crystal; space group; system; theory; remark; result
GaN (gallium mononitride); -; N(i)–Mn(Ga) complex, charge +1, spin 2, about Cs symmetry, nucleus: Mn with 5 N at 1.83 to 2.03 Å, part of the defect and with the most spin; HSE06; "transition-metal guests' couplings missed their lab check; a state with opposed spins is lower; not HSE06's ground state; the orbital term is left out, and may be large"; "⁵⁵Mn Fermi contact parameter -75.1 MHz; uniaxial hyperfine parameter b of manganese-55 (defined by A∥ = a + 2b) -18.0 MHz"
m-hafnium dioxide; -; Nb(Hf)–Lu(Hf) complex, spin-1/2 center with charge -1 and roughly C1 symmetry; HSE06; -; "net unpaired spin on all hafnium atoms combined 0.04 electrons; net unpaired spin on all lutetium atoms combined 0.00 electrons; net unpaired spin on all niobium atoms combined 0.77 electrons; net unpaired spin on all oxygen atoms combined 0.19 electrons"
polar o-phase (Pca21) Hf0.5Zr0.5O2(001) with RuAl(110) top and bottom contacts shorted together; -; 8 cation planes thick, ordered alloy, CsCl-type RuAl strained to fit the film, abrupt single-domain model, polarization counted from cubic fluorite, with 1/2 H added for each outermost cation at its top interface; r2SCAN+rVV10; "not checked against measurements; such voltages were far off in lab checks, mostly with the wrong sign"; built-in potential difference at zero D field (electron SBH, top minus bottom) 0.02 V
reaction Ti(CH3CH(CH3)O)4(g) + Al(C2H5)3(g) → TiAl(s) + 15/4 CH3CH(CH3)OH(g) + 1/4 CH3CHCH2(g) + 23/8 C2H4(g) + 1/4 CO(g); -; -; RPBE//rev-vdW-DF2; this method missed its lab check, putting depositions too far uphill; "ΔE_rxn (electronic) 5.60 eV; reaction free energy at 200 °C with each gas at 1 bar 1.85 eV; reaction free energy at 300 °C with each gas at 1 bar 1.12 eV; reaction free energy at 400 °C with each gas at 1 bar 0.41 eV"
hydroxylated (101) face of α-cristobalite SiO2 with 4.9 OH nm⁻² present as single silanols; -; band of the O-H stretch of hydrogen-bonded OH bonded to Si (one mode per cell) at the reacting site after the step O-Mo(NMe2)3* → O-MoH(NMe2)2* + MeN=CH2 (earlier: Mo(NMe2)4 binds at O-H and loses NMe2 as HNMe2), supercell cross-section 1.6 nm²; rev-vdW-DF2; the product may have lower forms; ⟨d⟩ of the stretching bonds 0.990 Å
gaseous Te(NMe2)2; -; name: bis(dimethylamido)tellurium; binary-encounter-Bethe (BEB) theory on G0W0 levels//ωB97X-D3(BJ); not checked against measurements; E(σ_max) for electron-impact ionization 68 eV
HfZrO4 (hafnium zirconate); Pc; Y(Zr)–C(O) complex, polar orthorhombic phase, Hf and Zr in alternate (001) planes, charge +2, spin 1/2, on the O site with 2 Hf and 2 Zr at a mean 2.19 Å, about C1 symmetry, nucleus: Hf with 7 O at 2.03 to 2.27 Å, 3.23 Å from the atom with the most spin; PBEsol on HSE06 geometries; -; net spin within the atom's Voronoi cell 0.014 electrons
surface reaction HCOOH* → CHOH* + O* over Ru(0001) in the presence of 2.5 adsorbed acac groups per nm²; -; 1.59 nm² cell, acac: acetylacetonate; harmonic transition-state theory on RPBE//rev-vdW-DF2; the reactant is unbound in this method, so this means little; "base-10 logarithm of the forward reaction rate constant in s⁻¹ at 200 °C 7.6; base-10 logarithm of the forward reaction rate constant in s⁻¹ at 300 °C 8.6; base-10 logarithm of the forward reaction rate constant in s⁻¹ at 400 °C 9.2"